Calculated properties

InGaZnO4 (R3m) with Se on 11.1% of the Ga sites (1.4×10²¹ cm⁻³), crystal with Ga and Zn in separate layers, periodic array of neutral dopants, at the undoped r2SCAN lattice, site symmetry m, no spin-orbit coupling / HSE06 on r²SCAN geometries (remark: not checked against measurements; another form is close in energy, and other methods may prefer it) / theoretical mean energy of the second-lowest majority-spin impurity band in the gap (above the valence band edge): 1.13 eV / theoretical bottom of the second-lowest majority-spin impurity band in the gap (above the valence band edge): 1.10 eV / theoretical top of the second-lowest majority-spin impurity band in the gap (above the valence band edge): 1.17 eV / filling of the second-lowest majority-spin impurity band in the gap: 100 % / share on Se of the second-lowest majority-spin impurity band in the gap: 44 % / share on Se's neighbors of the second-lowest majority-spin impurity band in the gap: 37 %